DFT results

r²SCAN+rVV10 predicts that Ba2ZnHfS5 (Cmc21) (at 300 K) has a 50% thermal conductivity accumulation frequency at 100 nm grain size of 46 1/cm and a 90% thermal conductivity accumulation frequency at 100 nm grain size of 108 1/cm.